compound  symmetry  system  functional  result
Ba5AgZn4  #123  (110) surface plane, film thickness 5.7 Å  hybrid DFT (HSE06)  density of states within about 0.2 eV of the Fermi level 0.870 states/eV per atom
Zr3ZnIn2  #123  (110) surface plane, film thickness 6.5 Å  HISS  density of states within about 0.2 eV of the Fermi level 0.703 states/eV per atom
NbPd2  #139  -  DFT (r2SCAN)  density of states within about 0.2 eV of the Fermi level 0.619 states/eV per atom; mean Fermi velocity 3.648 10⁵ m/s
Hf2CSe  #160  (11-20) surface plane, film thickness 10.1 Å  vdW-DF3-opt2  density of states within about 0.2 eV of the Fermi level 0.386 states/eV per atom